Simulation summary

formula	symmetry	case	functional	result	experiment
triclinic MgSnF4	P-1, No. 2	-	r²SCAN	cell volume per atom 13.4 Å³ per atom	-
Sn7Ge9O24	R3	-	r²SCAN	cell volume per atom 15.2 Å³ per atom	-
tetragonal Fe5Co2Pd5	P4/mmm, No. 123	-	r²SCAN	maximum magnetic moment on an individual atom 3.57 μB; magnetization 1.53 T; magnitude of the spin polarization at the Fermi level 50 %; lowest energy among non-FM spin configurations, referenced to FM 19 meV per magnetic atom	-
rhombohedral La2Cu6Ti7TaO24	R-3, No. 148	-	r²SCAN	K_0 220 GPa	-
Ta4Rh9Pt7	P4/mmm	(001) surface	PBEsol	surface formation energy 2.24 J/m²	-
CsAlAs2SeS4	P1	-	r²SCAN	ΔE_f -0.76 eV per atom	-
Pd5Te	C2/m	-	r²SCAN	cell volume per atom 16.2 Å³ per atom	-
rhombohedral Zr8O3N6 (0001) surface	R-3m, No. 166	-	r²SCAN	vacuum work function 4.47 eV	-
Ba23PbMo8O48	P1	-	r2SCANh	net magnetization 0.00 Bohr magnetons per atom	-
hexagonal KScO2	P63/mmc, No. 194	-	HSE06	calculated minimum direct band gap 6.04 eV; volumetric mass density 3.53 g/cm³; decomposition energy (negative if stable) -86 meV atom⁻¹	KScO2 (α-NaFeO2 type, R-3m): density 3.46 g/cm³ (powder)
tetragonal Mn2TiO6	P42/mnm, No. 136	-	r2SCAN+U	net magnetization 0.00 Bohr magnetons per atom	-
cubic ZrZn3	Pm-3m, No. 221	-	r²SCAN	cell volume per atom 16.4 Å³ per atom	-
cubic Y3As5O12 (100) surface	I-43m, No. 217	-	r²SCAN	ionisation energy 5.74 eV	-
Al8Cr7Se20	R3m	-	r2SCAN+rVV10	cell volume per atom 22.6 Å³ per atom	-
cubic Mn2Sb (dimanganese antimonide)	F-43m, No. 216	double counting: fixed, kelvin: 600	r2SCAN+DMFT at 600 K with a fixed double counting	smaller of the magnetic-ion shares of the valence and conduction band edge states in DMFT, taken as 0 when no gap exists or a wide band sets it 0.00 %	-
trigonal Al2SnSi2O8	P-3, No. 147	-	r²SCAN	ΔE_f -2.82 eV per atom	-
cubic Gd3Al5O12 (gadolinium aluminium garnet)	Ia-3d, No. 230	-	r2SCAN+rVV10	ΔE_f -3.58 eV per atom	-
monoclinic VO2F (vanadium dioxide fluoride)	P21/c, No. 14	-	r2SCAN+U+rVV10	cell volume per atom 11.5 Å³ per atom	-
AcCuSb2	P4/nmm	-	r2SCAN+rVV10	cell volume per atom 26.6 Å³ per atom	-
La2WMoN6	C2	-	r²SCAN	calculated band-gap energy 2.52 eV	-
hexagonal LaSiC6	P6/mmm, No. 191	-	r2SCAN+D4	cell volume per atom 12.2 Å³ per atom	-
monoclinic Ga4NbO8	C2/m, No. 12	-	r²SCAN	ΔE_f -2.23 eV per atom	-
monoclinic Cs2CaSnI6 (011) surface	P21/c, No. 14	-	r2SCAN+rVV10	surface formation energy 0.23 J/m²	-
cubic Zr26N27	Fm-3m, No. 225	-	LDA	net magnetization 0.00 Bohr magnetons per atom	-